| Formula | Space group | Theory | Remark | E_form [eV per atom] |
|---|---|---|---|---|
| S1 Se1 Si1 | P3m1, no. 156 | PBE+D3(BJ) | - | -0.5 |
| Ge1 Si3 W2 | Cm, no. 8 | r²SCAN+rVV10 | doubtful: it includes the strain energy of another functional's geometry | -0.2 |
| La2SbO2 | I4/mmm | LDA | doubtful: it includes the strain energy of another functional's geometry | -2.9 |
| Al1 Ga3 N6 Y2 | Cm, no. 8 | PET-OMAD-S (machine-learned potential) | - | -1.0 |